Simulation summary

Compound & Symmetry & System & Method & Formation energy E_f [eV] \\
\hline
Sc4Ru2NiGa & R-3m, No. 166 & neutral Sc_Ni defect, 32-atom cell, chemical potentials of the pure elements & PET-OMat-S (machine-learned potential) & 1.70 \\